Computed values

Pd2AsTe (P-6m2)
functional: DFT (r2SCAN)
atomic volume: 20 Å³ per atom

intermetallic Zr3NbPd12 (P4/mmm)
functional: DFT (r2SCAN)
ħω_p: 2.45 eV
root-mean-square Fermi velocity: 3.00 ×10⁵ m/s
ρ0 × λ: 31.5 ×10⁻¹⁶ Ω m²
ωp,min: 1.91 eV
plasma frequency along the direction where it is highest: 2.68 eV
ρλ product along the best axis: 24.8 ×10⁻¹⁶ Ω m²

intermetallic ScZrNiPt (F-43m)
functional: DFT (r2SCAN)
heat of formation: -0.8 eV/atom

barium tantalum vanadium oxide (Ba4Ta3VO12) (Im-3m)
functional: r2SCAN+U
ħω_p (intraband, unscreened): 2.11 eV
lowest-energy plasmon: 0.83 eV
width of the transparency window above the plasmon: 0.57 eV
quasi-static Q_LSPR (−ε1/ε2) at 633 nm: 1.4
solar energy absorption of an opaque layer: 73 %
VLT (10 nm film): 87 %

sodium gold bismuth phosphide (Na4Au2BiP) (Amm2)
functional: r2SCAN shifted to the HSE06 gap
refractive index in the long-wavelength limit: 3.62
optical permittivity ε_opt: 13.1
n at 589 nm: 3.62
optical birefringence (λ → ∞): 1.575
Δn at 589 nm: 2.254
direct absorption edge (α = 1 μm⁻¹): 1.00 eV

intermetallic SrAg5Al7 (Imm2)
functional: DFT (r2SCAN)
stiffness coefficient c44: 44.0 GPa
stiffness coefficient c55: 51.7 GPa
stiffness coefficient c66: 52.6 GPa

lithium hexafluorogermanate (Li2GeF6) (P321)
functional: DFT (r2SCAN)
calculated smallest direct gap: 7.55 eV

SnSbS2Br (P21/m)
functional: r2SCAN+rVV10
mean Bader basin volume V_Bader of Sn: 34.2 Å3
mean Bader basin volume V_Bader of Sb: 21.6 Å3
mean Bader basin volume V_Bader of S: 28.1 Å3
mean Bader basin volume V_Bader of Br: 37.1 Å3